LaSc[Ir(CN)$_{6}$]2 by PBE-D3 -> stiffness under even strain 18.8 GPa, binding of H2O 68.1 kJ/mol, density 2.37 g/cm³
ZIF built from Be nodes and 2-CN linkers containing H in positions 4 and 5 by PBE-D4 -> stiffness under even strain 12.4 GPa, static permittivity 2.55, largest sphere that fits 8.03 Å
ZIF built from Mg nodes and 2-CH$_{3}$ linkers containing H in positions 4 and 5 by the DFT code (rVV10) -> stiffness under even strain 5.09 GPa, static permittivity 1.99, density 0.700 g/cm³
SiO$_{2}$ in the Theta-1 (TON) structure with 12 CF$_{2}$ groups at bridging sites by PBE-D4 -> stiffness under even strain 44.6 GPa, static permittivity 3.98, binding of H2O 30.1 kJ/mol